Calculated properties

Crystal & System & Functional & Remark & log10 of the site-normalized net reaction rate in s⁻¹ at 150 °C, with competing channels neglected & log10 of the site-normalized net reaction rate in s⁻¹ at 250 °C, with competing channels neglected & log10 of the site-normalized net reaction rate in s⁻¹ at 350 °C, with competing channels neglected \\
\hline
amorphous HfO2 with 6.7 OH/nm² & reaction O-H* + HfCp(NMe2)3 → O-Hf(C5H5)(NMe2)2* + HNMe2 (HfCp(NMe2)3 = (cyclopentadienyl)tris(dimethylamido)hafnium) at a full inhibitor layer of butylphosphonic acid (bound by BuPO3H2 + OH* → PC4H10O3* + H2O; 3.3 per nm²), less one molecule per cell,, A = 1.19 nm², P = 10 Pa & transition-state theory on optB88-vdW//r2SCAN+rVV10 & not checked against measurements; from a constrained structure, not a true saddle; one patch of a glass that a learned potential made; with estimated vibrations & 4.1 & 3.9 & 2.6 \\